Computed values

We ran HSE06 with spin–orbit coupling on 3R-calcium digermanide and found that its undoped Seebeck coefficient (300 K) is -23 μV/K, its undoped Seebeck coefficient (600 K) is -39 μV/K and its undoped Seebeck coefficient (900 K) is -48 μV/K. When GeSeS (P21/c) is calculated with r2SCAN with spin–orbit coupling, the undoped Seebeck coefficient (best conducting, 900 K) is -954 μV/K, the undoped Seebeck coefficient (second, 900 K) is -221 μV/K and the undoped Seebeck coefficient (third, 900 K) is -163 μV/K. When Ba2YInSe5 (Cmc2_1, no. 36) is calculated with HSE06 with spin–orbit coupling, the undoped Seebeck coefficient (a, 900 K) is -939 μV/K, the undoped Seebeck coefficient (b, 900 K) is -68 μV/K and the undoped Seebeck coefficient (c, 900 K) is -843 μV/K. When Sr3Ti2O5F4 (I4/mmm, no. 139) is calculated with r2SCAN with spin–orbit coupling, the undoped Seebeck coefficient (900 K) is -198 μV/K. We ran HSE06 with spin–orbit coupling on Ti2InC MAX phase and found that its undoped Seebeck coefficient (300 K) is 8 μV/K. We ran r2SCAN with spin–orbit coupling on ZnBeTe2 (Pmn21) and found that its undoped Seebeck coefficient (a, 900 K) is 170 μV/K, its undoped Seebeck coefficient (b, 900 K) is -634 μV/K and its undoped Seebeck coefficient (c, 900 K) is 258 μV/K. When Ti2FePtSb2 (I-42d, no. 122) is calculated with HSE06 with spin–orbit coupling, the undoped Seebeck coefficient (900 K) is 247 μV/K. We ran r2SCAN with spin–orbit coupling on YPtAs (P63/mmc) (remark: The undoped crystal's own electrons and holes change the coefficient by 10 μV/K or more up to 10²¹ per cm³ at 300 K, up to 10²¹ at 600 K and up to 10²¹ at 900 K, and the second set's often at heavier doping and lower temperature too. Those values, of which some even have their sign reversed, hang on the overlap, and on giving electrons and holes the same relaxation time. r2SCAN can close a real gap) and found that its undoped Seebeck coefficient (300 K) is -7 μV/K. When Pt4SeS3 (P-4m2) is calculated with HSE06 with spin–orbit coupling, the undoped Seebeck coefficient (600 K) is -258 μV/K. When BaMgSi (Pnma, no. 62) is calculated with HSE06 with spin–orbit coupling, the undoped Seebeck coefficient (b, 300 K) is 14 μV/K. We ran r2SCAN with spin–orbit coupling on Ti3GaC2 (P6_3/mmc, no. 194) (remark: The undoped crystal's own electrons and holes change the coefficient by 10 μV/K or more up to 10²¹ per cm³ at 300 K, up to 10²¹ at 600 K and up to 10²¹ at 900 K, and the second set's often at heavier doping and lower temperature too. Those values hang on the overlap, and on giving electrons and holes the same relaxation time. r2SCAN can close a real gap. HSE06 gives these bands no gap) and found that its undoped Seebeck coefficient (c, 300 K) is 11 μV/K, its undoped Seebeck coefficient (c, 600 K) is 8 μV/K and its undoped Seebeck coefficient (c, 900 K) is 0 μV/K. When Ta3Ru5B2 (P4/mbm, no. 127) is calculated with r2SCAN with spin–orbit coupling (remark: The undoped crystal's own electrons and holes change the coefficient by 10 μV/K or more up to 10²¹ per cm³ at 300 K, up to 10²¹ at 600 K and up to 10²¹ at 900 K, and the second set's often at heavier doping and lower temperature too. Those values, of which some even have their sign reversed, hang on the overlap, and on giving electrons and holes the same relaxation time. r2SCAN can close a real gap. HSE06 gives these bands no gap), the undoped Seebeck coefficient (c, 300 K) is -5 μV/K.